B1 magnesium monoxide, H_i, charge 0, spin 1/2, about Td symmetry, nucleus: Mg with 1 H at 1.87 Å and 6 O at 2.08 to 2.19 Å, 1.87 Å from the atom with the most spin, mean of 4 alike by DD-PBE0 on HSE06 geometries (remark: this charge is never the stable one; the isotropic part lacks core polarization) -> ²⁵Mg Fermi contact term a_iso 2.28 MHz, b(²⁵Mg) = (A∥ − a)/2 -0.74 MHz
alpha-quartz SiO2 (P3221), C on O's site next to Mg on Si's site, charge -1, spin 1/2, about C1 symmetry, nucleus: Mg with 3 O at 1.85 to 2.41 Å and 1 C at 2.06 Å, part of the defect, 2.06 Å from the atom with the most spin by PBEsol on HSE06 geometries (remark: the isotropic part lacks core polarization) -> ²⁵Mg Fermi contact term a_iso 7.71 MHz, b(²⁵Mg) = (A∥ − a)/2 -0.31 MHz
c-diindium trioxide, nearest-neighbor V_In–Mg_In pair, charge 0, spin 1, on the In site with 6 O at a mean 2.18 Å and the In site with 6 O at a mean 2.19 Å, about C1 symmetry, nucleus: Mg with 5 O at 2.00 to 2.16 Å, part of the defect, 2.84 Å from the atom with the most spin by DD-PBE0 on HSE06 geometries (remark: the isotropic part lacks core polarization) -> ²⁵Mg Fermi contact term a_iso 0.16 MHz, b(²⁵Mg) = (A∥ − a)/2 -0.15 MHz
4H-SiC (P63mc), Mg on Si's site next to a vacancy of C, 4H polytype, charge -1, spin 1/2, on the hexagonal site of C and the quasi-cubic site of Si, about Cs symmetry, nucleus: Mg with 3 C at 2.09 to 2.12 Å, part of the defect, 3.0 Å from the atom with the most spin by r2SCAN on HSE06 geometries (remark: the isotropic part lacks core polarization) -> ²⁵Mg Fermi contact term a_iso 1.46 MHz, b(²⁵Mg) = (A∥ − a)/2 -0.34 MHz
monoclinic gallium sesquioxide, nearest-neighbor H_i–Mg_Ga pair, charge +1, spin 1/2, on the Ga site with 6 O at a mean 2.00 Å, about C1 symmetry, nucleus: Mg with 6 O at 1.97 to 2.18 Å, part of the defect, 2.13 Å from the atom with the most spin by PBEsol on HSE06 geometries (remark: the isotropic part lacks core polarization) -> ²⁵Mg Fermi contact term a_iso 1.93 MHz, b(²⁵Mg) = (A∥ − a)/2 -0.16 MHz
InGaZnO4 (indium gallium zinc oxide) (P2/m, monoclinic), nearest-neighbor F_i–Mg_Zn pair, Ga and Zn ordered in rows, charge 0, spin 1/2, about C1 symmetry, nucleus: Mg with 1 F at 1.88 Å and 5 O at 1.96 to 2.18 Å, part of the defect, 2.18 Å from the atom with the most spin by PBEsol on HSE06 geometries (remark: a lower, rearranged state exists; the isotropic part lacks core polarization) -> ²⁵Mg Fermi contact term a_iso 0.79 MHz, b(²⁵Mg) = (A∥ − a)/2 -0.32 MHz
wurtzite GaN (P63mc), Mg on Ga's site next to a vacancy of N, charge +1, spin 1/2, about Cs symmetry, nucleus: Mg with 3 N at 1.99 to 2.01 Å, part of the defect, 3.44 Å from the atom with the most spin by PBEsol on HSE06 geometries (remark: this charge is never the stable one; the isotropic part lacks core polarization) -> ²⁵Mg Fermi contact term a_iso -5.12 MHz, b(²⁵Mg) = (A∥ − a)/2 -1.26 MHz
C (carbon) (Fd-3m, cubic), Mg_C, charge -1, spin 1/2, about C3v symmetry, nucleus: Mg with 12 C at 1.83 to 2.57 Å, part of the defect, 1.88 Å from the atom with the most spin by PBEsol on HSE06 geometries (remark: not a gapped ground state in this method; the isotropic part lacks core polarization) -> ²⁵Mg Fermi contact term a_iso 3.33 MHz, b(²⁵Mg) = (A∥ − a)/2 -3.33 MHz
beta-trisilicon tetranitride (P6_3/m, hexagonal), nearest-neighbor H_i–Mg_Si pair, charge 0, spin 1/2, about Cs symmetry, nucleus: Mg with 4 N at 1.92 to 2.07 Å and 1 H at 2.12 Å, part of the defect, 1.94 Å from the atom with the most spin by DD-PBE0 on HSE06 geometries (remark: the isotropic part lacks core polarization) -> ²⁵Mg Fermi contact term a_iso 3.53 MHz, b(²⁵Mg) = (A∥ − a)/2 -0.16 MHz